First-principles data

compound; symmetry; case; functional; remark; result
CdZn6O7; Imm2; copper incorporated on the zinc sublattice (site 3 of 3), 1 out of 12; optPBE-vdW; -; "net spin moment of the cell 0.999 μB; largest spin moment on one atom 0.562 μB"
Cd4Zn4SSe7; P3m1; neutral F interstitial, 48-atom cell; r²SCAN+D3(BJ)-ATM; doubtful; "net spin moment of the cell 0.222 μB; largest spin moment on one atom 0.044 μB"
copper(II) orthovanadate (Cu3V2O8); P21/c; fluorine incorporated on the oxygen sublattice (site 1 of 4), 1 out of 16; DFT (r2SCAN); "not the ground state; doubtful: two programs disagree under PBEsol"; net spin moment of the cell 5 μB
BaClBr; Pnma; neutral vacancy on the bromine sublattice, supercell of 24 atoms; r²SCAN+D4; -; "net spin moment of the cell 1 μB; largest spin moment on one atom 0.046 μB"
zinc-blende ZnSe; -; zirconium incorporated on the zinc sublattice, 1 out of 16; DFT (r2SCAN); -; "net spin moment of the cell 1.926 μB; largest spin moment on one atom 1.084 μB"
SrYBS4; P21/m; neutral sulfur-on-boron antisite, supercell of 28 atoms; DFT (PBEsol); -; "net spin moment of the cell 1 μB; largest spin moment on one atom 0.181 μB"
Na3NbS2Se2; Fmm2; neutral Se-on-Nb antisite, 32-atom cell; DFT (r2SCAN); -; "net spin moment of the cell 1 μB; largest spin moment on one atom 0.285 μB"
CsMnCrF6; P312; neutral native manganese interstitial, supercell of 27 atoms; DFT (PBEsol); -; "net spin moment of the cell 31 μB; largest spin moment on one atom 4.539 μB"
Cs2Pt3S4; Fmmm; antimony incorporated on the sulfur sublattice, 1 out of 16; DFT (r2SCAN); -; "net spin moment of the cell 1 μB; largest spin moment on one atom 0.169 μB"
kagome-staircase nickel orthovanadate; -; niobium incorporated on the vanadium sublattice, 1 out of 4; MS1; -; "net spin moment of the cell 12 μB; largest spin moment on one atom 1.661 μB"
Cs5CuBi2; R-3m; neutral vacancy on the bismuth sublattice, supercell of 32 atoms; WC; doubtful; "net spin moment of the cell 0.500 μB; largest spin moment on one atom 0.019 μB"
tetragonal SrTiO3; I4/mcm; N substituting for O (6-fold site), 16.7% N; PBEsol+U; -; "net spin moment of the cell 1 μB; largest spin moment on one atom 0.562 μB"
chalcopyrite magnesium silicon arsenide; -; scandium incorporated on the magnesium sublattice, 1 out of 16; DFT (PBEsol); doubtful: the moment doesn't fit the electron count, so bands are partly filled on this k-mesh; "net spin moment of the cell 0.750 μB; largest spin moment on one atom 0.301 μB"
BaOsF6; R-3m; potassium incorporated on the barium sublattice, 1 out of 4; DFT (r2SCAN); -; "net spin moment of the cell 9 μB; largest spin moment on one atom 1.333 μB"
MgZrSi2O7; C2; neutral copper interstitial, supercell of 33 atoms; WC; -; "net spin moment of the cell 0.935 μB; largest spin moment on one atom 0.480 μB"
wolframite-type InVO4; P2/c; As substituting for O (2-fold site), 1 in 16; DFT (r2SCAN); -; "net spin moment of the cell 1 μB; largest spin moment on one atom 0.799 μB"